DFT (LDA) gives SnMg2F6 in P-62m (-1% uniaxial strain along [0001]) an average volume per atom of 12.8 Å3/atom.